Simulation summary

[CCSD(T)//ωB97X-D3(BJ)] dissociative attachment of a free electron to GaClBr2 (gas phase, products GaClBr⁻ and Br) (remark: not checked against measurements): thermochemical threshold energy at 0 K = 0.41 eV
[HSE06 (partly with r²SCAN force constants) + T-matrix and Boltzmann transport] 4H-SiC, substitutional Pb on the C site (PbC), 4H phase, 1×10²⁰ cm⁻³ neutral defects on C h sites (remark: the same calculation in r2SCAN missed its lab check; from a small supercell, whose images affect the defect strongly): mean phonon-defect scattering rate from the mass change alone (2 THz) = 6.0 ns⁻¹, mean phonon-defect scattering rate from the mass change alone (3 THz) = 89 ns⁻¹, mean phonon-defect scattering rate from the mass change alone (4 THz) = 910 ns⁻¹, mean phonon-defect scattering rate from the mass change alone (6 THz) = 120 ns⁻¹, mean phonon-defect scattering rate from the mass change alone (8 THz) = 62 ns⁻¹, mean phonon-defect scattering rate from the mass change alone (12 THz) = 80 ns⁻¹
[r²SCAN+rVV10//rev-vdW-DF2] Co(CO)4* dissociation into Co(CO)3* and CO* on the Co/Si-terminated CoSi(100) surface (remark: the same calculation in rev-vdW-DF2 missed its lab check; it probably has a faster way to split; no saddle was found on the path; the slab's lower magnetic state isn't used; a reactant or product has no intact minimum): energy of the proposed path's top relative to the gas-phase reactant = -3.01 eV
[r²SCAN] amorphous InGaO_x (In/Ga = 1/2), Ga atom (bonded to 4 O; 3.91 Å from the defect) at interstitial H (charge -1; as H on metal; nearest metals In at 1.9 Å, In at 1.9 Å, Ga at 2.7 Å, Ga at 2.8 Å and Ga at 3.3 Å) (remark: not checked against measurements; a learned potential made the glass; usually not the lowest form at this charge; without the cell's charged background, about 0.2 eV higher per unit of positive charge; with the core hole its sign may differ): initial-state Ga 1s binding-energy shift (relative to its element's mean in the defect-free film) = 0.11 eV, initial-state Ga 1s binding-energy shift (relative to the same atom without the defect) = -0.15 eV
[RPBE on rescaled PBEsol geometries] cubic Al [Fm-3m], (111)-oriented surface, no reconstruction (remark: not checked against measurements): work function = 3.98 eV; vs experiment: work function 4.24 eV (fcc, single crystal, (111) face)
[rev-vdW-DF2] single boron solute atom on a substitutional site 4.6 Å below the (10-10) surface of ruthenium (remark: this method missed its lab check on pure metals): substitution energy (B taken from gaseous BH3 minus 3/2 H2, Ru returned to solid Ru) = 0.93 eV
[PBE0-D3(BJ) on r²SCAN+rVV10 geometries] Si32C16O48H32 model of organosilicate glass (SiCOH) in which one bridge in four is CH2, one HCl molecule, most favorable site in one cell, center to nearest glass atom 2.61 Å before insertion, shortest contact after insertion 2.00 Å for H–O (remark: not checked against measurements; the glass is a bond-switching model): solution energy (from the free gas, negative if bound) = -0.47 eV
[optB86b-vdW] AbC AcB-stacked antiparallel bilayer PtSe2, 4 GPa out-of-plane compression, bottom-to-top site notation, anions capitalized (remark: not checked against measurements): valence band maximum relative to the vacuum above = -4.981 eV, conduction band minimum relative to the vacuum above = -4.643 eV
[RPBE//r²SCAN+rVV10] initially pristine (10-10) surface of β-Si3N4 in which 3.0 nitrogen atoms per nm² have each been exchanged for 3 F, simulation cell with a 1.32 nm² cross-section parallel to the surface (remark: a rebuilt layer, which a real surface needn't reach): shift of the vacuum level from the unmodified surface (against the potential deep in the slab) = 0.78 eV
[r²SCAN+rVV10] glassy TiO2, reaction Ti-O + H2O → Ti-OH + H-O of one molecule with one Ti-O bond, single typical site: bond length 1.92 Å, Ti under attack with 6 O neighbors, departing O with 3 Ti neighbors and angles to the bond of 97° and 155° (remark: not checked against measurements; a learned potential made the glass; other bonds change too; the search is unsure in glasses with a metal): energy of the molecule beside the bond before it reacts (relative to the free gas and the empty glass) = 0.33 eV
[LAK ΔSCF on r²SCAN geometries] amorphous InGaZnO4, O atom (of a hydroxyl; neighbours Ga at 2.02 Å (which has 6 O), In at 2.23 Å (5 O), In at 2.48 Å (5 O); H at 0.981 Å; 0.98 Å from the defect) at interstitial H (charge +1; as a hydroxyl; nearest metals In at 2.3 Å, Ga at 2.4 Å, In at 2.5 Å, Ga at 2.6 Å and Ga at 2.9 Å) (remark: a learned potential made the glass; without the cell's charged background, about 0.2 eV higher per unit of positive charge): core-level O 1s binding-energy shift (relative to its element's mean in the defect-free film) = 1.44 eV
[r²SCAN] O vacancy holding two H in amorphous In-Ga-Zn oxide (In:Ga:Zn = 10:1:1), EF at the CBM, chemical potentials referenced to ½O2 and ½H2 (remark: a learned potential made the glass; not checked against measurements): standard deviation over sites of the formation energy (charge +2) = 0.45 eV, standard deviation over sites of the formation energy (charge 0) = 0.46 eV
[r²SCAN ΔSCF] non-crystalline In2O3, O atom (neighbours In at 2.08 Å (which has 6 O), In at 2.15 Å (5 O), In at 2.16 Å (5 O), In at 2.26 Å (6 O)), melt-quench model no. 1, without defects (remark: not checked against measurements; a learned potential made the glass): core-level O 1s binding-energy shift (relative to its element's mean in the defect-free film) = -0.06 eV
[r²SCAN+rVV10] fluorinated α-Al2O3(0001), θ(F) = 15.3 nm⁻², ligand transfer F* + SiHCl(CH3)2 → Cl* + SiHF(CH3)2, which hands Cl to a top Al atom (originally bonded to 3 O and 3 F), simulation cell with a 1.37 nm² cross-section parallel to the surface: zero-point correction to the activation barrier (from the adsorbed state) = -0.02 eV, zero-point correction to the transition-state energy (relative to the separated reactants) = -0.02 eV, zero-point correction to the adsorption energy before reaction = 0 eV
[ωB97M-V//PBE0-D3(BJ)] gaseous RuCl2 (remark: spin-orbit coupling is treated only roughly): ground-state spin multiplicity = 5
[one-shot HSE06 on r²SCAN+rVV10 orbitals and geometries] a free-standing (010) film of 6 cation layers cut from monoclinic (P21/c) ZrO2, in-plane lattice relaxed, with areas as cut, bare (remark: not checked against measurements): surface energy (mean of both faces) = 1.24 J/m2, energy relative to the bulk monoclinic (P21/c) phase = 345.9 meV per cation
[LAK on r²SCAN geometries] amorphous InGaZnO_x (In/Ga/Zn molar ratio 3/1/1), O atom (bonded to 4 In; 2.75 Å from the defect) at interstitial H (charge -1; as H on metal; nearest metals In at 2.0 Å, In at 2.0 Å, In at 2.8 Å, In at 2.9 Å and In at 3.0 Å) (remark: such values missed their lab check; a learned potential made the glass; usually not the lowest form at this charge; includes a lasting rearrangement of the glass): quadrupole coupling C_Q of ¹⁷O = 1.92 MHz
[HSE06-D3(BJ)//r²SCAN+rVV10] Cl-covered Si(001)-2×1, strained by +3.0% in its plane, reaction H2(g) + Cl* → H* + HCl(g) (exchange with a surface group; the two bonds swap partners) at a surface Si atom, 2.51 nm² cell (remark: not checked against measurements): adsorption energy before reaction (negative if bound) = -0.05 eV, reaction energy (from the separated reactants to the separated products) = 0.76 eV, reaction energy (from the separated reactants to the adsorbed products, before desorption) = 0.59 eV, desorption energy of the gaseous product = 0.17 eV
[transition-state theory on r²SCAN+rVV10] non-crystalline SiO2 with 4.1 surface OH groups per square nanometer, tetrakis(dimethylamido)hafnium adsorbed on a full inhibitor layer of pivalic acid (bound by tBuCOOH + OH* → C5H9O2* + H2O; 2.8 per nm²), cell footprint 1.45 nm², gas pressure set to 10 Pa (remark: not checked against measurements; one patch of a glass that a learned potential made; the slab has a lower form; with estimated vibrations): log10 of the equilibrium fractional coverage by the intact molecule, ignoring reactions (250 °C) = -9.1
[HSE06 on r²SCAN geometries] cobalt interstitial in hydrogenated silicon nitride glass (SiN:H), 20 at.% hydrogen, mean of per-cell minimum-energy sites (remark: not checked against measurements; the glass is a bond-switching model; the guest binds to a flaw of the glass in some cells; this method may prefer other sites; charge or spin leaves the guest in some cells; an electronic state is unsure; inside a band): transition level above valence band (+3/+2) = -0.13 eV
[HSE] monoclinic HfO2 [P21/c], Ni on Hf's site, net spin 2 μB at charge -2 and 1 μB at charge -3 (remark: one vibration describes it poorly; such values missed their lab check): Huang Rhys factor (charge -2, from the geometry of charge -3) = 58, effective phonon energy (charge -2, along the -2/-3 configuration coordinate) = 24 meV, effective phonon energy (charge -3, along the -2/-3 configuration coordinate) = 18 meV
[r²SCAN] 4H-SiC:As (P63mc, [As] = 1.3×10²¹ cm⁻³, 2.78% of C sites), neutral dopant in a periodic supercell, hexagonal site with 4 Si neighbors, undoped r2SCAN lattice parameters, 3m site symmetry, without SOC (remark: the same calculation in HSE06 missed its lab check; another form is close in energy, and other methods may prefer it): Fermi level above the valence band edge = 2.715 eV, optical effective mass of the electrons = 0.446 m_e, unscreened plasma energy = 2.04 eV
[r²SCAN+rVV10] bare InP (110) surface, reaction Sb (adatom) + P (top layer) → Sb (top layer) + P (adatom) (incorporation of an adatom), calculated in a cell of 1.47 square nanometers: mean length of the Sb atom's bonds to the host (as an adatom) = 2.93 Å
[HSE06 on r²SCAN+rVV10 geometries] polar orthorhombic (Pca21) Hf0.5Zr0.5O2 with Yb on 18.8% of the cation sites and compensating vacancies on 4.69% of the O sites, stress-free, one quasi-random Hf13Zr13Yb6O61 cell (remark: not checked against measurements; the polar phase is strongly distorted; 4f levels left out): theoretical band gap (counting any defect levels) = 4.89 eV